GaSe, sheet, -1% uniaxial strain along a shortest lattice vector by DFT (r2SCAN) → strain energy per atom 0.826 meV per atom, in-plane uniaxial stress (+ tensile, − compressive) -0.796 N/m
In$_{2}$GaAs$_{3}$ in I$\bar{4}$m2, No. 119, (001) in-plane biaxial strain of +1.5% by PBE+D3 → strain energy per atom 2.903 meV per atom, mean in-plane normal stress in the tension-positive convention 1.103 GPa
33R-SiC in R3m, +1% uniaxial strain along [1-100] by PET-MAD-S 1.6+D3(BJ) (machine-learned potential) → strain energy per atom 1.394 meV per atom, σ (uniaxial, tension positive) 4.308 GPa
Hf3NbN4 in R-3m, -1% biaxial strain in the (0001) plane by PET-OMAD-S (machine-learned potential) → strain energy per atom 2.781 meV per atom, mean in-plane normal stress in the tension-positive convention -3.954 GPa